First-principles data

| Formula | System | Theory | Remark | Result |
|---|---|---|---|---|
| gas-phase reaction WMe6 + H2O → WMe5(OH) + CH4 | - | transition-state theory on CCSD(T)//PBE0-D3(BJ) | not checked against measurements; the barrier from the reactants' complex may be much higher | decadic logarithm of the rate per molecule (s⁻¹) at T = 200 °C with 100 Pa of the co-reactant -3.3; decadic logarithm of the rate per molecule (s⁻¹) at T = 300 °C with 100 Pa of the co-reactant -2.4; decadic logarithm of the rate per molecule (s⁻¹) at T = 400 °C with 100 Pa of the co-reactant -1.8 |
| bare Cu(111) slab | one impact of a neutral 25 eV H atom, normal impact, aim point at in-plane distances of 0.71 and 1.90 Å from two outermost-layer Cu atoms, sample at 0 K, depths referenced to the topmost host atom, negative outward | r2SCAN molecular dynamics | the total energy wasn't well conserved; one trajectory, not a mean; leaves out the loss to the electrons, which may be larger | projectile kinetic energy Ek at time 26.6 fs 23.47 eV |
| fcc-Al(100) + 1 Cl adatom/cell | simulation cell covering 128 Å² of surface | PBEsol + Boltzmann transport | the same calculation in r2SCAN missed its lab check | 1 - p (0 for a specular surface) 0.130; thickness-normalised excess resistivity Δρ·d for one surface of a thick film 1.37 μΩ cm nm; σ_diff per defect 7.5 Å²; resistivity-thickness product increment from surface defects, per unit areal density (1 nm⁻²), referenced to the clean surface 0.80 μΩ cm nm |
| the gas-phase reaction V(OtBu)4 + NH3 → V(NH2)(OtBu)3 + tBuOH | - | ωB97M(2)//PBE0-D3(BJ) | not checked against measurements | 298 K reaction enthalpy 65.0 kJ/mol |